With r2SCAN+rVV10, we obtain for Zr$_{0.76}$La$_{0.24}$O$_{1.88}$ glass (remark: a learned potential made the glass) an electronic dielectric constant of 4.57 and a static relative permittivity of 23.7.

Calculations on a lithium atom occupying an aluminum site in Al$_{0.4}$O$_{0.6}$ glass (mean value for the sites sampled) with HSE06 (remark: this method missed its lab check; a learned potential made the glass; only 3 of 6 sites gave a value) yield a vertical level position in the gap measured from E$_{V}$, charge change -2 to -1 of 0.59 eV and a vertical trap depth below the conduction band edge for q = -2 → -1 of 4.90 eV.